First-principles data

Formula	System	Functional	F displacement from the ideal lattice site [Å]
4H-carborundum	substitutional F on the C site, 4H polytype, hexagonal C site, charge state +1, F relaxed off-center	DFT-r2SCAN	0.79